DFT results

TaC (space group Fm-3m, cubic); r2SCAN meta-GGA; DOS_bulk(EF): 0.300 states/(eV atom)